Calculated properties

Task: estimate the HSE12 result for orthorhombic NaSr2Pb2B3N6 (No. 69).
Answer: calculated energy band gap 1.63 eV

Q: What does DD-PBE0 give for CaWO4 (I41/a)?
A: The calculated energy band gap is 6.43 eV.

Q: What does DFT-HSE06 give for Ti3VC4 (Cmmm)?
A: The calculated energy band gap is 0.00 eV.

Task: estimate the BEEF-vdW result for trigonal InCuTiCl6 (No. 149) (+1.5% biaxial strain in the (0001) plane, other dimensions held).
Answer: calculated energy band gap 0.41 eV

Q: What does SCAN+rVV10 give for MgLa2Zn3 (P4/mmm) (+1.5% shear strain between [110] and [001])?
A: The calculated energy band gap is 0.00 eV.

Q: What does SOGGA11 give for monoclinic Ir2Co8Ni (No. 12)?
A: The calculated energy band gap is 0.00 eV.

Task: estimate the PBEsol+DMFT result for TiBr2Cl (Amm2) (-0.5% biaxial strain in the (100) plane).
Answer: calculated energy band gap 0.00 eV

Q: What does HISS give for tetragonal Ga2CS (No. 115) (on the lattice of Al2CS)?
A: The calculated energy band gap is 1.41 eV.

Q: What does r²SCAN+D3(BJ) give for monoclinic C16H6N4O4 (No. 4)?
A: The calculated energy band gap is 1.48 eV.

Q: What does DFT-HSE06 give for tetragonal Lu4FeZn3 (No. 123)?
A: The calculated energy band gap is 0.00 eV.

Task: estimate the MS0 result for hexagonal arsenic(V) chloride (No. 194).
Answer: calculated energy band gap 1.91 eV

Task: estimate the MS1 result for monoclinic LaY5Sb6 (No. 12) (+1.5% shear strain between [100] and [010]).
Answer: calculated energy band gap 0.00 eV